Calculated properties

When La2TiCuAs2O2 [P-4m2] is calculated with HSE, the calculated band gap E_g is 0.00 eV. When monoclinic C8H14B2F8N2 [P2_1/c] is calculated with HSE, the calculated band gap E_g is 4.59 eV. When cubic intermetallic Ca3Pd6Sn2 [Im-3m] is calculated with r²SCAN, the calculated band gap E_g is 0.00 eV. When monoclinic Sc4Bi2AsP [P2/m] is calculated with HSE, the calculated band gap E_g is 0.00 eV. We ran HSE on trigonal RbK2Gd(PO4)2 [P-3m1] and found that its calculated band gap E_g is 6.57 eV. When orthorhombic rubidium barium rhenium nitride (RbBa2ReN4) [Pmn2_1] is calculated with HSE, the calculated band gap E_g is 3.17 eV. When cubic intermetallic ErCu4Ag [F-43m] is calculated with r²SCAN (remark: 4f levels left out), the calculated band gap E_g is 0.00 eV. We ran HSE on C9H20Br5N [I-4] and found that its calculated band gap E_g is 3.68 eV. We ran HSE on monoclinic LaSe2F [Cm] and found that its calculated band gap E_g is 0.88 eV. We ran r²SCAN on rhombohedral calcium tantalum oxide (Ca3TaO6) [R-3] and found that its calculated band gap E_g is 0.00 eV. We ran HSE on orthorhombic potassium silver titanium sulfide (K2Ag2TiS4) [C222] and found that its calculated band gap E_g is 2.42 eV. We ran HSE on orthorhombic europium lutetium silver telluride (EuLuAgTe3) [Cmcm] and found that its calculated band gap E_g is 1.19 eV. When monoclinic Ba6AsP2N [P2_1/c] is calculated with HSE, the calculated band gap E_g is 1.25 eV. We ran HSE on rhombohedral lithium silver protactinium sulfide (LiAgPa2S6) [R3] and found that its calculated band gap E_g is 2.07 eV. When orthorhombic barium silver zirconium sulfide (Ba2AgZrS5) [Cmc2_1] is calculated with HSE, the calculated band gap E_g is 0.00 eV. We ran HSE on Cs3Cd2MnF9 [P-3m1] and found that its calculated band gap E_g is 3.97 eV. We ran HSE on CeCuAsH [P-3m1] and found that its calculated band gap E_g is 0.06 eV. When tetragonal intermetallic Y4CoRh3 [P4/mmm] is calculated with r²SCAN, the calculated band gap E_g is 0.00 eV. We ran GW (G₀W₀@r²SCAN) on orthorhombic barium manganese tantalum oxide (Ba4MnTaO8) [Cmmm] and found that its calculated band gap E_g is 2.18 eV. We ran r²SCAN+rVV10 on monoclinic C12H8BrFO [Cc] and found that its calculated band gap E_g is 3.46 eV. We ran HSE on triclinic thallium gold indium bromide (Tl2AuInBr6) [P1] and found that its calculated band gap E_g is 2.76 eV. When trigonal potassium mercury scandium fluoride (KHgScF6) [P-31c] is calculated with HSE, the calculated band gap E_g is 5.40 eV. When monoclinic potassium cadmium hafnium selenide (K2CdHfSe4) [P2/m] is calculated with HSE, the calculated band gap E_g is 1.44 eV. We ran HSE on tetragonal gadolinium gold telluride (GdAuTe2) [P-42_1m] and found that its calculated band gap E_g is 0.87 eV.